{"compound": "pristine (0001) facet of β-phase Si3N4", "system": "surface Si atom (bonded to 3 N and H; 0.4 Å below the adsorbate-free surface's top heavy atom; one of 2 alike) beside reacted B2H6 (split into B2H5 (on N and Si) and H (on Si)), at a coverage of 0.67/nm²", "method": "r2SCAN+rVV10", "remark": "the surface is metastable, as it has a lower form; other products may be lower", "shortest bond length Si-N [Å]": 1.61, "longest bond length Si-N [Å]": 1.77, "bond length Si-H [Å]": 1.67}